{"formula": "P21/c ZrO₂ with 6.25% of the cations replaced by Y and 6.25% by Ta", "case": "film constrained in plane to the (001) net of the polar phase, biaxially strained by 0%, own lowest-energy orientation, alloy modeled by one Zr₂₈Y₂Ta₂O₆₄ SQS", "xc": "HSE06 on r2SCAN+rVV10 geometries", "remark": "not checked against measurements", "calculated band-gap energy (counting any defect levels) [eV]": 5.18}
{"formula": "wurtzite Ga0.75Sc0.25N with compensating vacancies on 4.17% of the cation sites and compensating vacancies on 4.17% of the N sites", "case": "stress-free, one quasi-random Ga34Sc12N46 cell", "xc": "HSE06", "remark": "this method missed its lab check", "calculated band-gap energy (counting any defect levels) [eV]": 2.57}
{"formula": "SnSe₂ monolayer supported on a polar α-In₂Se₃-like Ga₂Se₃ monolayer", "case": "SnSe₂ (1×1) on the four-coordinate face of the polar monolayer (1×1), the latter strained to match and polarized toward the interface", "xc": "HSE06 on r2SCAN+rVV10 geometries", "remark": "not checked against measurements", "calculated band-gap energy [eV]": 0.40}
{"formula": "5-layer stack of WSe2 in AbA CaC AbA CaC AcA stacking", "case": "stacking written from the bottom layer up, anion sites capitalized", "xc": "HSE06 on r2SCAN+rVV10 geometries", "remark": "not checked against measurements", "calculated band-gap energy [eV]": 1.64}
{"formula": "TiO₂ in the rutile structure with Hf occupying 1 of the Ti sites in 8 formula units", "case": "(110) film, -2% epitaxial strain, C2/m structure", "xc": "HSE06 on r2SCAN+rVV10 geometries", "remark": "not checked against measurements; for one orientation of the dopants", "calculated band-gap energy [eV]": 3.55}
{"formula": "TiO₂ in the rutile structure with Ce occupying 1 of the Ti sites in 8 formula units", "case": "stress-free, space group Cm", "xc": "DD-PBE0 on r2SCAN+rVV10 geometries", "remark": "not checked against measurements; its symmetry isn't settled", "calculated band-gap energy [eV]": 3.20}
{"formula": "anatase-phase TiO₂ with 1 Ti replaced by Lu and 1 O replaced by F in a cell of 8 formula units", "case": "lowest arrangement found, stress-free, space group Cmm2", "xc": "DD-PBE0 on r2SCAN+rVV10 geometries", "remark": "not checked against measurements; 4f levels left out", "calculated band-gap energy [eV]": 3.67}
{"formula": "antipolar orthorhombic (Pbca) ZrO2 with Gd on 6.25% of the cation sites and compensating vacancies on 1.56% of the O sites", "case": "clamped to the polar phase's (111) plane at -1% biaxial strain, in its own lowest orientation, one quasi-random Zr30Gd2O63 cell", "xc": "PBEsol", "remark": "not checked against measurements; 4f levels left out", "calculated band-gap energy (counting any defect levels) [eV]": 3.37}
{"formula": "layered hexagonal phase of AlN with a chromium cation fraction of 4.17%, constrained to stay flat", "case": "no applied stress, one SQS realization with cell contents Al₄₆Cr₂N₄₈", "xc": "r2SCAN+rVV10", "remark": "the same calculation in HSE06 missed its lab check", "calculated band-gap energy (counting any defect levels) [eV]": 1.12}
{"formula": "ZrO₂:Al (Pca2₁, 6.25% cation-site substitution, 1.56% of O sites vacant for charge balance)", "case": "film constrained in plane to the (001) net of the polar phase, biaxially strained by -2%, own lowest-energy orientation, alloy modeled by one Zr₃₀Al₂O₆₃ SQS", "xc": "PBEsol", "remark": "not checked against measurements", "calculated band-gap energy (counting any defect levels) [eV]": 3.57}
{"formula": "anatase polymorph of TiO₂ with 2 Al and 1 Mo incorporated substitutionally at Ti sites for every 8 formula units", "case": "most stable configuration found, cell and ions fully relaxed, Cm symmetry", "xc": "PBEsol", "remark": "not checked against measurements", "calculated band-gap energy [eV]": 2.08}
{"formula": "aluminum-doped TiO₂ anatase (4 Al in place of titanium and 2 vacant oxygen sites in 8 formula units)", "case": "minimum-energy configuration among those examined, symmetry P1, at zero applied stress", "xc": "LDA", "remark": "not checked against measurements; the anatase cell is probably only metastable; the anatase cell is partly reconstructed", "calculated band-gap energy [eV]": 3.24}